CuPdSnS4 (Imma) / r²SCAN / shortest Cu–S distance: 2.27 Å / shortest Pd–S distance: 2.42 Å / shortest Sn–S distance: 2.53 Å
ReRb₂I₂Cl₄ (C2/m) / r2SCAN+rVV10 / shortest Re–Cl distance: 2.37 Å / shortest Re–I distance: 2.73 Å / shortest Rb–Cl distance: 3.45 Å
MnTl₄Cl₆ (P4/mnc) / r2SCAN+U+rVV10 / shortest Mn–Cl distance: 2.49 Å / shortest Tl–Cl distance: 3.09 Å
Li₄P₄O₈N₄H₄·4H₂O (P1̄) / r²SCAN / shortest O–H distance: 0.98 Å / shortest N–H distance: 1.02 Å / shortest P–O distance: 1.50 Å / shortest Li–O distance: 1.90 Å
Ir₃Ni₂Ac (P6/mmm) / r²SCAN / shortest Ni–Ir distance: 2.54 Å / shortest Ac–Ni distance: 3.09 Å
ZnCdMg₂S₄ (I4̄2m) / r²SCAN / shortest Zn–S distance: 2.35 Å / shortest Mg–S distance: 2.45 Å / shortest Cd–S distance: 2.55 Å
NbMgLa₂O₆ (R3̄) / r²SCAN / shortest Nb–O distance: 2.04 Å / shortest Mg–O distance: 2.07 Å / shortest La–O distance: 2.40 Å
CsRb2AlAs2 (Ibam) / r2SCAN+rVV10 / shortest Al–As distance: 2.55 Å / shortest Rb–As distance: 3.38 Å / shortest Cs–Cs bond length: 3.42 Å